Calculated properties

r2SCAN+rVV10 run on hexagonal Sc2Te [No. 194] finished: ΔE_f = -0.71 eV/atom